Calculated properties

hydroxylated (101) face of α-cristobalite (SiO2) bearing 4.9 Q³ silanols per nm², etch step (*O)3SiF + HCl(g) + H2O(g) → (*O)2SiClF + *OH + H2O(g) (HCl breaking the Si-O back bond, with H2O as the proton's relay), cell area 1.63 nm²
functional: HSE06-D3(BJ)//r2SCAN+rVV10 with a ωB97M-V cluster correction
remark: r2SCAN+rVV10 missed its lab check on barriers; a higher saddle may lie on the way; a proton is already shared or passed in the adsorbed state
forward barrier from the adsorbed state: 1.96 eV

β-Si3N4(0001) with 6.0 NH2 and 6.0 NH per nm², reaction N-InMe(NH2)* + NH3 → N-In(NH2)2* + CH4 (co-reactant's ligand exchange; following N-H* + InMe3 → N-InMe2* + CH4 and then N-InMe2* + NH3 → N-InMe(NH2)* + CH4; the grafted In is bonded to one N and two NH2 of the surface), 1.50 nm² cell
functional: r2SCAN+rVV10
remark: this method missed its lab check on barriers
forward barrier from the adsorbed state: 1.53 eV
barrier height measured from the separated reactants: 1.12 eV
reverse activation barrier E_a,r with respect to the adsorbed products: 1.77 eV